At the the study of doping limits (r2SCAN, against HSE06's band edges) level, Pb5Zr2Ti3O15 (Cmm2) shows a p-type doping limit above the valence-band top of 0.54 eV and a n-type doping limit below the conduction-band bottom of 1.00 eV.
According to HSE, Sr$_3$Ga$_2$O$_6$ (P2$_1$/c, monoclinic) has a calculated band gap of 4.52 eV.
At the r2SCAN+rVV10 level, MgZn$_2$Se$_2$S(100) surface (Cmc2$_1$, orthorhombic) shows an ionization potential of 6.55 eV.
According to isotropic Eliashberg theory in PBEsol, Ti$_2$AsTe$_2$ (R$\bar{3}$m, rhombohedral) has a superconducting temperature by isotropic Eliashberg theory of 0.0 K.
According to r2SCAN+rVV10, LuAg$_2$ (I4/mmm, tetragonal) has a bulk modulus of 98 GPa.
According to r²SCAN, Ti$_6$CN$_2$ (C2/m, monoclinic) has a density of 4.78 g/cm³, an energy above competing phases of 34 meV/atom, a cohesive energy of 6.23 eV/atom and a states at Fermi level of 0.82 per eV per atom.
At the r²SCAN level, ordered Mg$_{0.5}$Zn$_{0.5}$Se (Pmn2$_1$, orthorhombic) shows a bulk modulus of 57 GPa.
According to r²SCAN, Zn$_{24}$Ga$_{23}$SbO$_{24}$N$_{24}$ (Cm, monoclinic) has a magnetic moment of 0.00 μB/atom.